First-principles data

Formula  System  Functional  Remark  Result
amorphous In-Ga-Zn oxide (In:Ga:Zn = 1:3:6)  O atom (bonded to 1 In, 2 Ga and 1 Zn; 3.97 Å from the defect) at interstitial H (charge +1; as a hydroxyl; nearest metals Zn at 2.3 Å, Zn at 2.4 Å, Zn at 2.8 Å, Zn at 2.9 Å and In at 2.9 Å)  LAK on r2SCAN geometries  such values missed their lab check; a learned potential made the glass; the sign means little, as η is near 1  C_Q (e²qQ/h) of ¹⁷O 3.85 MHz
amorphous InGaZnO4 of low density (5.24 g/cm³)  O atom (bonded to 1 In and 2 Ga; 2.80 Å from the defect) at an O vacancy holding two H (charge 0; as two H on metals; the missing O was bonded to 1 In, 1 Ga and 1 Zn; nearest metals Ga at 1.7 Å, Zn at 2.0 Å, In at 2.6 Å, Zn at 3.0 Å and In at 3.6 Å)  HSE06 on r2SCAN geometries  such values missed their lab check; a learned potential made the glass; includes a lasting rearrangement of the glass  C_Q (e²qQ/h) of ¹⁷O 5.69 MHz
In-Ga-Zn oxide (amorphous, 3:2:1 metal atomic ratio)  O atom (bonded to 2 In and 1 Ga; 3.54 Å from the defect) at an O vacancy holding one H (charge +1; as H on metal; the missing O was bonded to 1 In, 2 Ga and 1 Zn; nearest metals Ga at 1.9 Å, In at 2.4 Å, Zn at 2.5 Å, Ga at 2.6 Å and Ga at 3.5 Å)  HSE06 on r2SCAN geometries  such values missed their lab check; a learned potential made the glass  C_Q (e²qQ/h) of ¹⁷O 2.32 MHz
In-Ga-Zn oxide (amorphous, 10:1:1 metal atomic ratio)  O atom (bonded to 4 In; 3.33 Å from the defect) at an O vacancy holding one H (charge +1; as H on metal; the missing O was bonded to 3 In and 1 Ga; nearest metals Ga at 1.8 Å, In at 2.2 Å, In at 2.5 Å, In at 2.8 Å and In at 3.6 Å)  HSE06 on r2SCAN geometries  such values missed their lab check; a learned potential made the glass; the structure isn't a minimum in HSE06  C_Q (e²qQ/h) of ¹⁷O -0.90 MHz
amorphous In-Zn oxide (In:Zn = 5:1)  O atom (bonded to 3 In and 1 Zn; 2.60 Å from the defect) at an O vacancy with one H 2.8 Å away (charge -1; as H on metal; the missing O was bonded to 2 In and 1 Zn; the metals nearest to the vacant site are In at 1.8 Å, Zn at 1.9 Å, In at 2.5 Å, Zn at 2.7 Å and In at 3.6 Å)  LAK on r2SCAN geometries  such values missed their lab check; a learned potential made the glass; it may ionize in a larger cell; metals trap two of the electrons, and in HSE06 such forms are almost never as stable as charge +1  C_Q (e²qQ/h) of ¹⁷O -1.06 MHz
In-Ga-Zn oxide (amorphous, 2:1:2 metal atomic ratio)  O atom (bonded to 1 In and 3 Zn; 3.07 Å from the defect) at interstitial H (charge -1; as a hydroxyl; nearest metals Zn at 2.6 Å, In at 2.6 Å, In at 2.9 Å, In at 2.9 Å and In at 3.0 Å)  DFT (r2SCAN)  such values missed their lab check; a learned potential made the glass; it may ionize in a larger cell; metals trap two of the electrons, and in HSE06 such forms are almost never as stable as charge +1  C_Q (e²qQ/h) of ¹⁷O -2.92 MHz; electric-field-gradient (EFG) asymmetry η 0.66
a-Ga-Zn-O (cation ratio Ga:Zn = 5:1)  O atom (bonded to 2 Ga and 1 Zn at 1.84 to 1.99 Å), quenched sample no. 4, free of defects  HSE06 on r2SCAN geometries  such values missed their lab check; a learned potential made the glass  C_Q (e²qQ/h) of ¹⁷O 6.30 MHz
a-In-Zn-O (cation ratio In:Zn = 2:1)  O atom (bonded to 4 In at 2.11 to 2.32 Å), quenched sample no. 6, free of defects  HSE06 on r2SCAN geometries  such values missed their lab check; a learned potential made the glass  C_Q (e²qQ/h) of ¹⁷O 2.93 MHz
amorphous In-Ga-Zn oxide (In:Ga:Zn = 1:4:1)  O atom (bonded to 1 In and 3 Ga; 2.36 Å from the defect) at an O vacancy (charge 0; the missing O was bonded to 1 In, 1 Ga and 2 Zn; nearest metals Zn at 1.7 Å, In at 1.7 Å, Zn at 1.8 Å, Ga at 2.4 Å and Ga at 3.6 Å)  LAK on r2SCAN geometries  such values missed their lab check; a learned potential made the glass  C_Q (e²qQ/h) of ¹⁷O 3.81 MHz
In-Ga-Zn oxide (amorphous, 5:1:6 metal atomic ratio)  O atom (bonded to 1 Ga and 2 Zn at 1.82 to 1.94 Å), quenched sample no. 5, free of defects  HSE06 on r2SCAN geometries  such values missed their lab check; a learned potential made the glass  C_Q (e²qQ/h) of ¹⁷O 5.48 MHz
amorphous In-Zn oxide (In:Zn = 1:3)  O atom (bonded to 1 In and 3 Zn; 3.94 Å from the defect) at an O vacancy (charge 0; the missing O was bonded to 2 In and 1 Zn; nearest metals Zn at 1.2 Å, In at 1.9 Å, In at 2.1 Å, Zn at 3.2 Å and Zn at 3.4 Å)  HSE06 on r2SCAN geometries  such values missed their lab check; a learned potential made the glass; the sign means little, as η is near 1  C_Q (e²qQ/h) of ¹⁷O -3.04 MHz
amorphous In-Zn oxide (In:Zn = 1:1)  O atom (bonded to 3 In and 1 Zn; 3.76 Å from the defect) at an O vacancy (charge 0; the missing O was bonded to 2 In and 2 Zn; nearest metals In at 1.7 Å, In at 2.0 Å, Zn at 2.1 Å, Zn at 2.5 Å and In at 3.6 Å)  LAK on r2SCAN geometries  such values missed their lab check; a learned potential made the glass  C_Q (e²qQ/h) of ¹⁷O -1.70 MHz